Computed values

Al2 In1 N4 Y1 in Cmmm, #65 by PBE → electron effective mass 0.15 m0
ordered PbHf0.5Ti0.5O3 in I4mm, #107, +1% biaxial strain in the (100) plane by r2SCAN (remark: doubtful) → electron effective mass 0.99 m0
ordered AlP0.875As0.125 in Pmm2, #25 by r2SCAN → electron effective mass 0.32 m0
Al1 Ga3 N6 Sc2 in P2/m, #10 by r2SCAN → electron effective mass 0.26 m0
As2 Ge1 Na1 Rb1 in Ima2, #46 by PBE → electron effective mass 0.17 m0
tetragonal BaTiO3 in P4mm, #99 by GLLB-SC → electron effective mass 0.82 m0; vs lab value: electron mass = 6.5 m_e
Li2NbBiO6 in R3, -1.5% biaxial strain in the (0001) plane by PBE → electron effective mass 0.65 m0
ordered Hf0.5Zr0.5GeO4 in I-4, #82, -1.5% biaxial strain in the (001) plane by PBE → electron effective mass 0.82 m0
Bi1 O6 Sc1 Sn2 in Imm2, #44, at 4 GPa by PBE → electron effective mass 0.69 m0
Al1 As2 B3 N2 in Pmm2, #25 by r2SCAN → electron effective mass 0.47 m0
O6 Pb1 Sr1 Ti2 in Amm2, #38, -1% biaxial strain in the (001) plane by PBEsol (remark: doubtful) → electron effective mass 0.74 m0
ordered Cd0.25Hg0.25Zn0.5S in P3m1, #156 by r2SCAN → electron effective mass 0.14 m0